Calculated properties

Formula	Space group	Case	Theory	Remark	Energy relative to the P3 order [meV/atom]
ordered Ge0.25Si0.75O2	P312	P312-ordered, unlike-pair fraction 38%	GGA-PBE	doubtful: it includes the strain energy of another functional's geometry	-0.986